DFT results

Nb2Ta4TiHfC8 (P-1) / PW91 (remark: doubtful: it includes the strain energy of another functional's geometry) / ΔH_mix relative to TiTa2NbC4 (C2/m) and HfTa2NbC4 (C2/m): 3.565 meV atom⁻¹